DFT results

Within r²SCAN, cleavage fracture on (01-11) planes in rhombohedral Al2O3 [R-3c] (corundum-type structure, a corrugated cut whose sides interlock by 0.44 Å, with O outermost on both sides) (remark: this cut was chosen for its relaxed work, and a flat one may break fewer bonds) is found to have a broken-bond density of 21.6 per nm².

B solute at the Σ5(210)[001] STGB in bcc W (area per solute atom of 0.90 nm²) was studied in PBEsol (remark: only its sign in r2SCAN was checked against measurements; may depend strongly on the coverage; the fracture surfaces are metastable), where its effect of solute on work of separation, per solute atom, Rice-Wang (positive = cohesion-enhancing, negative = embrittling), ground-state solute site on either fracture surface equals 0.42 eV.